gamma-Ti3O5 (space group C2/c), titanium-site chromium (CrTi) (site 2 of 2), sublattice concentration 1/12 | PBEsol (remark: doubtful) | substitution energy E_sub: 2.63 eV
Sr5InGe2 (space group Fmmm), Al substituting for In, 1 in 4 | PBEsol | substitution energy E_sub: 0.83 eV
La3Pd2Ni7 (space group C2/m), Co substituting for Pd, 1 in 6 | PBEsol | substitution energy E_sub: 1.24 eV
Y2Ir4CuP3 (space group P-4m2), phosphorus-site tellurium (TeP) (4-fold site), sublattice concentration 1/12 | MACE-MPA-0 (machine-learned potential) | substitution energy E_sub: 1.43 eV
IrAg2Zn8 (space group Immm), silver-site platinum (PtAg), sublattice concentration 1/8 | mBEEF (remark: doubtful: it includes the strain energy of another functional's geometry) | substitution energy E_sub: -1.61 eV
TiRu6Al5 (space group C2/m), aluminum-site cadmium (CdAl) (site 1 of 3), sublattice concentration 1/15 | PET-OMAD-S (machine-learned potential) | substitution energy E_sub: 2.87 eV
HfZrTaSi6 (space group P2), tantalum-site niobium (NbTa), sublattice concentration 1/4 | MACE-MPA-0 (machine-learned potential) | substitution energy E_sub: -0.22 eV
Cs2CdSnCl6 (space group Fm-3m), chlorine-site sulfur (SCl), sublattice concentration 1/18 | r2SCAN | substitution energy E_sub: 2.28 eV
Nb2VCN2 (space group Pm), carbon-site boron (B_C) (site 1 of 2), sublattice concentration 1/4 | PBEsol | substitution energy E_sub: 1.35 eV
Ti4CuAl5 (space group P3m1), aluminum-site zinc (ZnAl) (site 4 of 5), sublattice concentration 1/20 | HSE06 | substitution energy E_sub: 0.50 eV
Nb2WAlC2 (space group P6_3mc), aluminum-site iron (FeAl), sublattice concentration 1/8 | r2SCAN+rVV10 (remark: doubtful) | substitution energy E_sub: 0.95 eV
Al (space group Immm), niobium at a substitutional site (NbAl), sublattice concentration 1/48 | r2SCAN (remark: doubtful) | substitution energy E_sub: -1.05 eV
Sc4BBi2 (space group I4/mmm), bismuth-site silicon (SiBi), sublattice concentration 1/10 | PBEsol | substitution energy E_sub: 0.41 eV
MgY2AlN (space group P4/mmm), nitrogen-site carbon (CN), sublattice concentration 1/8 | MACE-MPA-0 (machine-learned potential) | substitution energy E_sub: 2.67 eV
La3SnO2 (space group I4/mmm), oxygen-site hydrogen (HO), sublattice concentration 1/10 | r2SCAN+D3(BJ) | substitution energy E_sub: 5.68 eV
LiMnPO5 (space group P-1), phosphorus-site nitrogen (NP), sublattice concentration 1/4 | r2SCAN | substitution energy E_sub: 10.21 eV
SrB2S4 (space group Cc), sulfur-site nitrogen (NS) (site 2 of 4), sublattice concentration 1/24 | PET-OMat-S (machine-learned potential) | substitution energy E_sub: 0.79 eV
Co3N (space group P6322), As substituting for Co, 1 in 18 | r2SCAN (remark: doubtful) | substitution energy E_sub: 0.90 eV
TiCu2Al (space group Fm-3m), Ag substituting for Al, 1 in 8 | SevenNet-0 (machine-learned potential) | substitution energy E_sub: 1.01 eV
Ga2Al2PAs3 (space group Amm2), In substituting for Al (next to 2 As and 2 P), 1 in 8 | PBEsol | substitution energy E_sub: 0.60 eV
Sn2HgSe3 (space group C2/c), Te substituting for Se (4-fold site), 1 in 12 | WC (remark: doubtful: it includes the strain energy of another functional's geometry) | substitution energy E_sub: 0.34 eV
In4P2AsSb (space group I-4), phosphorus-site silicon (SiP) (site 1 of 2), sublattice concentration 1/10 | r2SCAN | substitution energy E_sub: 1.69 eV
TiSn2PtSe8 (space group P3m1), tin-site tantalum (TaSn) (site 1 of 2), sublattice concentration 1/6 | r2SCAN (remark: doubtful: it includes the strain energy of another functional's geometry) | substitution energy E_sub: -1.26 eV
D019 Ti3Sn, tin-site iridium (IrSn), sublattice concentration 1/6 | r2SCAN+SOC | substitution energy E_sub: 0.01 eV